Simulation summary

Within r2SCAN ΔSCF on r2SCAN+rVV10 geometries, a surface In atom (bonded to 3 P, and to O of the adsorbate; 0.5 Å below the adsorbate-free surface's top heavy atom) beside intact adsorbed iPrOH on bare InP(110) surface (coverage 0.68 per nm²) (remark: its lab check passed, but had no case like this; its calibration, in a metal, may not carry over) is found to have a core-level In 3d5/2 binding energy (from the vacuum level of the adsorbate-free surface, calibrated to one measured line) of 449.34 eV. A surface In atom (bonded to 5 O; 1.5 Å below the adsorbate-free surface's top heavy atom) beside the adsorbed product of the step O-H* + GaEt3 → O-GaEt2* + C2H6 on hydroxylated bixbyite In2O3(111) surface with 3.4 bridging OH groups per nm² (coverage 0.56 per nm²) was studied in PBEsol ΔSCF on r2SCAN+rVV10 geometries (remark: its lab check passed, but had no case like this; its calibration, in a metal, may not carry over; the product may have lower forms), where its core-level In 3d5/2 binding energy (from the vacuum level of the adsorbate-free surface, calibrated to one measured line) equals 448.67 eV.